{"compound": "HfSeS", "space_group": "P3m1", "system": "carriers: holes", "method": "full matrix elements in PBEsol, on HSE06's bands", "hole mobility from full matrix elements [cm²/(V s)]": 93}